Calculated properties

We ran ωB97M-V//ωB97X-D3(BJ) on the dipolar dissociation (DD) channel e + Ga(GeH₃)Cl₂ → Cl⁻ + [Ga(GeH₃)Cl]⁺ + e (gas phase, rearranged cation) (remark: not checked against measurements) and found that its thermochemical onset at 0 K is 6.86 eV.

When the gas-phase dissociation RhCp(N2) → RhCp + N2 is calculated with ωB97M-V//ωB97X-D3(BJ) (remark: not checked against measurements; a ground state's spin is unsure), the bond strength (BDE, 0 K) is 0.64 eV.

When gaseous MgEt(NH2)⁻ (doublet, anion of: amido(ethyl)magnesium) is calculated with ωB97X-D3(BJ), the Hirshfeld atomic charge of Mg is -0.03 e, the Hirshfeld charge of the ethyl ligand is -0.50 e, the net Hirshfeld charge on the amido (NH2) group is -0.46 e, the Hirshfeld spin population on the Mg atom is 0.83, the Hirshfeld spin population summed over the atoms of the ethyl ligand is 0.12 and the net spin population on the amido moiety in the Hirshfeld scheme is 0.06.

We ran DFT (PBEsol) on Nb₂B₃ [Cmcm] (after r2SCAN structural relaxation, unit cell with c < a < b) and found that its ballistic conductance per unit area across the (001) plane is 0.820 ×10¹⁵ S/m², its ballistic conductance per unit area across the (100) plane is 0.709 ×10¹⁵ S/m², its ballistic conductance per unit area across the (010) plane is 0.570 ×10¹⁵ S/m², its ballistic conductance per unit area across the (110) plane is 0.706 ×10¹⁵ S/m², its ballistic conductance per unit area across the (101) plane is 0.736 ×10¹⁵ S/m² and its ballistic conductance per unit area across the (011) plane is 0.817 ×10¹⁵ S/m².

When InGaZnO₄ (R3m) containing 3.1×10²¹ cm⁻³ of H_O defects (6.25% of O sites) (crystal with Ga and Zn in separate layers, periodic array of neutral dopants, site beside 1 Ga and 3 Zn, at the undoped r2SCAN lattice, no spin-orbit coupling) is calculated with HSE06 on r2SCAN geometries (remark: not checked against measurements), the calculated mean height above the valence band edge of the impurity band in the forbidden gap is 0.15 eV, the calculated E_min − E_VBM for the impurity band in the gap is 0.00 eV, the calculated upper edge of the dopant-induced band in the gap with respect to the valence-band maximum is 0.20 eV, the filling fraction of the dopant-induced band in the gap is 100 %, the weight of the in-gap impurity states on the H site is 9 % and the weight on the first coordination shell of H of the impurity band (IB) within the bandgap is 18 %.

When fluorite-type CoSi₂ [Fm-3m] (after r2SCAN structural relaxation) is calculated with HSE06 + Boltzmann transport with a constant mean free path (remark: the same calculation in r2SCAN missed its lab check), the ordinary Hall coefficient R0 in the weak-field limit at 295 K (negative for electron-like carriers) is 2.22 ×10⁻¹⁰ m³/C.

When Mo/Ag(100) (single adatom) is calculated with r2SCAN+rVV10, the d(ad–Ag), shortest, most stable site is 2.84 Å, the zad − z_top(clean) at the lowest-energy site is 1.92 Å, the Bader charge in the ground-state adsorption site is 0.39 e and the absolute value of the Hirshfeld-projected spin moment on the adatom, most stable site is 4.47 μB.

We ran transition-state theory on rev-vdW-DF2//r2SCAN+rVV10 on the reaction OH* + Hhfac → hfac* + H2O (Hhfac = hexafluoroacetylacetone (enol)) on methylated a-SiO₂ slab modeling SiOCH, bearing 2.8 Si-CH₃ groups and 1.4 OH groups per nm² (in-plane cell area 1.45 nm², pressure of the gas 10 Pa) (remark: this method missed its lab check on sticking probabilities; one patch of a glass that a learned potential made; the slab may have a lower form) and found that its Ea(from adsorbed state, 250 °C) in the Arrhenius rate law is 1.19 eV, its log10 k_fwd (k_fwd in s⁻¹, adsorbed reactant) at 250 °C is 1.1, its log10 of the rate constant of the reverse reaction in s⁻¹ at 250 °C is 7.4 and its lg of the reactive collision probability at the surface at 250 °C is -11.1.

When the second TS of F⁻-induced W–O bond scission in aqueous WO₂(OH)-OWO₂OH (a molecular model of WO₃) (3 further explicit waters, etchant at 1 mol/L, a path on which the metal first binds the new group; at this point: H transfer) is calculated with B3LYP-D4/C-PCM, the W-O bond distance (bond to the leaving group) is 2.238 Å and the magnitude of the imaginary frequency ν‡ is 711 cm⁻¹.

When a freestanding 0.2-nm-thick (110)-oriented thin film of CoAl [Pm-3m] (1 atom thick, at 300 K, current in the [1-10] direction) is calculated with RPBE on rescaled PBEsol geometries (remark: not checked against measurements), the width-normalized ballistic conductance at ΔEF = -0.2 eV is 4.30 G₀/nm, the width-normalized ballistic conductance at ΔEF = -0.1 eV is 4.42 G₀/nm, the width-normalized ballistic conductance at ΔEF = +0.1 eV is 4.57 G₀/nm and the width-normalized ballistic conductance at ΔEF = +0.2 eV is 4.52 G₀/nm.

When Se on P's site in zinc-blende InP [F-43m] (charge +1, no free-carrier scattering) is calculated with r2SCAN + T-matrix and Boltzmann transport (remark: this method missed its lab check on dopants that give free carriers; the defect's scattering is probably a little low), the kL (300 K, defect conc. 1e17 cm⁻³) is 64.1 W/mK, the κ_lat(300 K) at a defect concentration of 1×10¹⁸ cm⁻³ is 63.0 W/mK, the phononic thermal conductivity at room temperature with 1 × 10¹⁹ defects per cubic centimetre is 55.3 W/mK, the phononic thermal conductivity at room temperature with 1 × 10²⁰ defects per cubic centimeter is 34.3 W/mK and the 300 K lattice thermal conductivity at a defect density of 1E21 cm-3 is 15.9 W/mK.

When SrHfO₃ (perovskite) ((001) thin film, -2% in-plane biaxial strain, P21/m, pseudocubic setting with a ≤ b, single domain, clamped cell, 0 K) is calculated with DFT-LDA (remark: not checked against measurements), the ⟨εs⟩ is 26.5, the out-of-plane static dielectric constant is 32.8, the εs along a is 22.5, the zero-frequency dielectric constant for E ∥ b is 24.3 and the static k value in the c direction is 32.8.

When a Zn atom (bonded to 4 O; 3.69 Å from the defect) at an O vacancy (charge +2; the missing O was bonded to 2 Ga and 1 Zn; nearest metals Zn at 2.2 Å, Ga at 2.3 Å, Ga at 2.3 Å, Ga at 3.0 Å and Ga at 3.2 Å) in amorphous In-Ga-Zn-O (In:Ga:Zn = 1:2:1) is calculated with HSE06 on r2SCAN geometries (remark: such values missed their lab check; a learned potential made the glass; the sign means little, as η is near 1), the ⁶⁷Zn NMR quadrupolar coupling parameter C_Q is 23.6 MHz.

When the gas-phase reaction GeH3(SiMe3) → GeH3 + SiMe3 is calculated with PBE0-D3(BJ), the bond dissociation energy at 298 K (as an enthalpy) is 306.7 kJ mol⁻¹ and the reaction entropy at 298 K and 1 bar is 164 J/(mol K).

When the reaction CHCHC* → CHC* + CH* on Al-terminated RuAl(100) is calculated with rev-vdW-DF2 (remark: this method missed its lab check), the Ea from the adsorbed reactant is 1.71 eV.

We ran harmonic transition-state theory on rev-vdW-DF2 on splitting of chemisorbed SiHI₂ into adsorbed SiI₂ and a hydrogen adatom on Si-terminated Mo₃Si(110) (remark: this method missed its lab check on barriers) and found that its log₁₀ of the forward rate constant kf (s⁻¹) at 200 °C is 6.8, its log₁₀ of the forward rate constant kf (s⁻¹) at 300 °C is 7.9, its log₁₀ of the forward rate constant kf (s⁻¹) at 400 °C is 8.7 and its log10 of the site-normalized backward rate constant in s⁻¹ at unit coverages, 300 °C is 9.3.

When an unsupported 8-cation-layer slab model of the (0001) surface of α-Al₂O₃ (corundum, R-3c) (indices referred to a 4.8 × 4.8 × 13.0 Å cell, 1 O adsorbed as peroxide per 20 Å² surface cell on each side) is calculated with r2SCAN+rVV10 (remark: not checked against measurements; the k-mesh can miss a band edge), the electron affinity from the bulk CBM, averaged over both surfaces is 0.40 eV.

When gaseous IrOF3⁺ (doublet, cation of: trifluorooxoiridium) is calculated with ωB97X-D3(BJ), the R_Ir–O is 1.636 Å, the min. Ir-F distance (centre to ligand) is 1.807 Å, the maximum Ir–F distance (central atom to ligand) is 1.826 Å, the narrowest F–Ir–F angle is 89 deg, the θ_max(F–Ir–F) is 120 deg and the θ_min(F–Ir–O) is 110 deg.

When gaseous RuBr2(CO)2 (name: dibromodicarbonylruthenium) is calculated with r2SCAN-D4//ωB97X-D3(BJ) (remark: not checked against measurements), the VIE is 8.95 eV, the vertical first electron affinity is 2.12 eV, the adiabatic electron affinity is 3.12 eV and the vertical electron detachment energy of the anion is 4.22 eV.

We ran PBEsol on r2SCAN+rVV10 geometries on a free-standing (101) film of 6 cation layers cut from tetragonal (P42/nmc) HfO2 (indexed on a 3.6 × 3.6 × 5.2 Å cell, bare, doped with 1 Ta for Hf and 1 N for O per 45 Å² cell, dopants in the outermost cation layer) (remark: not checked against measurements; the doped film is only metastable) and found that its solution energy (taking up monoclinic TaON and giving off monoclinic HfO2) is 0.262 eV per Ta and its doping-induced change in the vacuum level difference (dopant-side surface minus opposite surface) is 0.06 eV.

We ran r2SCAN+rVV10 on the reaction [C4H10O3P]H* + Ru(EtCp)(dmpd) → [C4H10O3P]Ru(EtCp)* + Hdmpd (Ru(EtCp)(dmpd) = (2,4-dimethylpentadienyl)(ethylcyclopentadienyl)ruthenium) at a full inhibitor layer of butylphosphonic acid (bound by BuPO3H2 → PC4H10O3* + ½ H2; 5.7 per nm²), less one molecule per cell, on bare (0001) face of ruthenium (simulation cell cross-section 1.57 nm²) (remark: not checked against measurements; from a constrained structure, not a true saddle; the reference layer relaxed to a lower form) and found that its transition-state energy relative to the separated reactants is 3.91 eV and its ΔE‡ (from the adsorbed state) is 4.49 eV.

When an In atom (neighbours O at 2.08, 2.08, 2.09 and 2.16 Å; nearest metal In at 3.17 Å; 2.12 Å from the defect) at an O vacancy (charge +1; the missing O was bonded to 3 In; nearest metals In at 1.9 Å, In at 2.1 Å, In at 2.2 Å, Zn at 3.5 Å and Zn at 3.6 Å) in amorphous In-Zn oxide (In:Zn = 2:1) is calculated with HSE06 on r2SCAN geometries (remark: a learned potential made the glass; the structure isn't a minimum in HSE06; it may ionize in a larger cell; this form is never the stable one in HSE06), the site-projected s spin magnetisation (PAW sphere) is 0.020 electrons, the spin-up minus spin-down p occupancy of the atom's PAW sphere is 0.012 electrons and the d-projected spin population within the atomic PAW sphere is 0.006 electrons.

We ran r2SCAN meta-GGA on Li₂MgTl [Fm-3m] (after r2SCAN structural relaxation) and found that its product of bulk resistivity and electron mean free path, ρ₀λ, for constant mean free path is 11.5 ×10⁻¹⁶ Ω m².

When an O atom (neighbours Zn at 1.89 Å (which has 3 O), Zn at 1.91 Å (4 O), In at 2.03 Å (4 O); 3.22 Å from the defect) at an O vacancy (charge +1; the missing O was bonded to 1 In and 3 Zn; nearest metals Zn at 1.3 Å, Zn at 1.7 Å, Zn at 2.3 Å, In at 2.6 Å and Zn at 3.3 Å) in amorphous In-Zn mixed oxide with a molar In-to-Zn ratio of 1:5 is calculated with LAK on r2SCAN geometries (remark: a learned potential made the glass; it may ionize in a larger cell; this form is never the stable one in HSE06), the site-projected s spin magnetisation (PAW sphere) is 0.002 electrons and the spin-up minus spin-down p occupancy of the atom's PAW sphere is 0.040 electrons.